{"compound": "initially bare cubic TaN(100), then modified (added O: 7.8 per nm²)", "system": "recoil ejection of O from the surface, single recoil event of 11.1 eV, outermost O knocked outward at 0° to the surface normal, 2 O-Ta bonds to the substrate, 0.77 nm² supercell at 0 K", "method": "r2SCAN molecular dynamics", "gain in potential energy (at 54.72 fs) [eV]": 9.07}
{"compound": "pristine W(110) after an uptake of 10.6 H atoms nm⁻²", "system": "recoil ejection of WH from the surface, outward-normal kick to the whole WH group incl. shared ligands, 10 W-W, 2 W-H and 2 H-W bonds to the surface, W 1.06 Å below the highest atom, 0.85 nm² cell, 0 K, single trajectory at 11.46 eV recoil", "method": "r2SCAN molecular dynamics", "gain in potential energy (at 16.19 fs) [eV]": 1.40, "gain in potential energy (at 31.59 fs) [eV]": 3.09, "gain in potential energy (at 50.38 fs) [eV]": 4.81, "gain in potential energy (at 70.54 fs) [eV]": 6.57, "gain in potential energy (at 96.57 fs) [eV]": 8.09, "gain in potential energy (at 129.9 fs) [eV]": 9.32}
{"compound": "monolayer of WSe2", "system": "one impact of a neutral 5 eV H atom, incident along the normal, on a line that passes 0.51 Å from Se at the top and 1.48 Å from W 1.7 Å below the top, slab at 0 K, depths below the host's highest atom, negative above it", "method": "r2SCAN molecular dynamics", "remark": "one trajectory, not a mean", "gain in potential energy (at 0.3 fs) [eV]": -0.04, "gain in potential energy (at 2.3 fs) [eV]": -0.07, "gain in potential energy (at 4.3 fs) [eV]": -0.06, "gain in potential energy (at 6.4 fs) [eV]": 0.59, "gain in potential energy (at 7.8 fs) [eV]": 3.63, "gain in potential energy (at 9.3 fs) [eV]": 0.91}
{"compound": "amorphous HfO2 with 6.7 OH per nm², then modified (OH replaced by Br: 0.8 per nm²)", "system": "recoil ejection of Br from the surface, kick along the outward normal to the Br atom, which has 1 Br-Hf bond to the surface and is outermost, 1.19 nm² cell at 0 K, one trajectory after a recoil of 5.808 eV", "method": "r2SCAN molecular dynamics", "remark": "a learned potential made the glass", "gain in potential energy (at 14.8 fs) [eV]": 0.51, "gain in potential energy (at 28.3 fs) [eV]": 1.18, "gain in potential energy (at 44.8 fs) [eV]": 1.91, "gain in potential energy (at 61.3 fs) [eV]": 2.48, "gain in potential energy (at 79.3 fs) [eV]": 2.95}
{"compound": "pristine monoclinic ZrO2(-111)", "system": "one impact of a neutral 25 eV Ar atom, normal impact, in-plane distance from the aim point 0.79 Å for O (depth 1.2 Å) and 1.61 Å for Zr (depth 1.2 Å), sample at 0 K, depths referenced to the topmost host atom, negative outward", "method": "r2SCAN molecular dynamics", "remark": "one trajectory, not a mean", "gain in potential energy (at 1.2 fs) [eV]": -0.03, "gain in potential energy (at 7.1 fs) [eV]": -0.04, "gain in potential energy (at 13 fs) [eV]": 0.11, "gain in potential energy (at 18.9 fs) [eV]": 1.32, "gain in potential energy (at 25 fs) [eV]": 6.27, "gain in potential energy (at 31.7 fs) [eV]": 12.02}
{"compound": "pristine Al(100) after an uptake of 3.1 Cl atoms nm⁻²", "system": "recoil ejection of AlCl from the surface, kick along the outward normal to the group fragment of 1 Al and 1 Cl as a whole with ligands that it shared with its neighbours, which has 6 Al-Al and 1 Cl-Al bonds to the surface and whose Al lies 3.98 Å below the highest atom, 1.27 nm² cell at 0 K, one trajectory after a recoil of 4.351 eV", "method": "r2SCAN molecular dynamics", "gain in potential energy (at 15.17 fs) [eV]": 0.48, "gain in potential energy (at 31.4 fs) [eV]": 1.23, "gain in potential energy (at 49.19 fs) [eV]": 1.75, "gain in potential energy (at 67.57 fs) [eV]": 2.14, "gain in potential energy (at 93.01 fs) [eV]": 2.71, "gain in potential energy (at 120.28 fs) [eV]": 3.16}
{"compound": "bare α-Al2O3(0001)", "system": "one impact of a neutral 25 eV Ar atom, incident along the normal, aimed at a point 0.1 Å from the highest Al atom, on a line that passes 0.10 Å from Al at the top and 1.61 Å from O 0.1 Å below the top, slab at 0 K, depths below the host's highest atom, negative above it", "method": "r2SCAN molecular dynamics", "remark": "one trajectory, not a mean", "gain in potential energy (at 1.2 fs) [eV]": -0.03, "gain in potential energy (at 7.1 fs) [eV]": -0.07, "gain in potential energy (at 13 fs) [eV]": -0.05, "gain in potential energy (at 18.9 fs) [eV]": 1.50, "gain in potential energy (at 26.3 fs) [eV]": 12.54, "gain in potential energy (at 65.4 fs) [eV]": 11.89}
{"compound": "clean (100) surface of TiN", "system": "one impact of a neutral 15 eV Ar atom, normal-incidence trajectory aimed 0.1 Å off the highest atom (N), 0.10 Å from N at the top and 0.10 Å from Ti at depth 2.2 Å below the top, slab at 0 K, depths from the highest host atom, positive downward", "method": "r2SCAN molecular dynamics", "remark": "one trajectory, not a mean", "gain in potential energy (at 204 fs) [eV]": 4.91}
{"compound": "Si0.5Ge0.5(100)-(2×1), with one Cl on each dimer atom", "system": "one impact of a neutral 25 eV Xe atom, incident along the normal, aimed at a point 0.1 Å from the highest Si atom, on a line that passes 0.64 Å from Cl 1.9 Å above the top and 0.10 Å from Si at the top, slab at 0 K, depths below the host's highest atom, negative above it", "method": "r2SCAN molecular dynamics", "remark": "one trajectory, not a mean", "gain in potential energy (at 654.9 fs) [eV]": 10.37}
{"compound": "rearranged NH2/NH-functionalized a-Si3N4 surface", "system": "one impact of a neutral 5 eV Cl atom, normal impact, in-plane distance from the aim point 1.12 Å for N (depth 4.2 Å) and 0.41 Å for Si (depth 5.2 Å), sample at 0 K, depths referenced to the topmost host atom, negative outward", "method": "r2SCAN molecular dynamics", "remark": "one trajectory, not a mean; a learned potential made the glass", "gain in potential energy (at 350.8 fs) [eV]": 1.34}
{"compound": "Si(100)-(2×1):F with one F per dimer Si atom", "system": "one impact of a neutral 25 eV Kr atom, impinging along the normal, aimed 0.1 Å from the highest Si, with the line 0.59 Å from an F atom 1.5 Å over the top and 0.10 Å from an Si atom in the top level, surface at 0 K, depths below the host's highest atom (above it negative)", "method": "r2SCAN molecular dynamics", "remark": "one trajectory, not a mean", "gain in potential energy (at 1.3 fs) [eV]": -0.01, "gain in potential energy (at 9.8 fs) [eV]": 0.13, "gain in potential energy (at 18.5 fs) [eV]": 1.54, "gain in potential energy (at 27.9 fs) [eV]": 5.66, "gain in potential energy (at 40.4 fs) [eV]": 2.61, "gain in potential energy (at 54.2 fs) [eV]": 4.83}